DFT results

When CaSr2Ba3S6 (space group C2/m) is calculated with r2SCAN+rVV10, the absolute value of the nuclear quadrupole coupling constant of calcium is 0.329 MHz and the highest zero-field quadrupole resonance frequency of the Ca nuclei is 0.070 MHz.
We ran r2SCAN+rVV10 on NbOCl3 (space group P-421m) and found that its absolute value of the nuclear quadrupole coupling constant of oxygen is 0.958 MHz and its highest zero-field quadrupole resonance frequency of the O nuclei is 0.274 MHz.
We ran r2SCAN+rVV10 on SrIn2As2 (space group P63/mmc) and found that its absolute value of the nuclear quadrupole coupling constant of indium is 195 MHz, its highest zero-field quadrupole resonance frequency of the In nuclei is 32.6 MHz, its principal component of the electric field gradient at the arsenic site is -6.70 ×10²¹ V/m², its As-site field-gradient asymmetry parameter is 0.00, its absolute value of the nuclear quadrupole coupling constant of arsenic is 50.4 MHz and its highest zero-field quadrupole resonance frequency of the As nuclei is 25.2 MHz.
When CsCmGeS4 (space group P2_12_12_1) is calculated with r2SCAN+rVV10, the absolute value of the nuclear quadrupole coupling constant of germanium is 13.7 MHz and the highest zero-field quadrupole resonance frequency of the Ge nuclei is 2.20 MHz.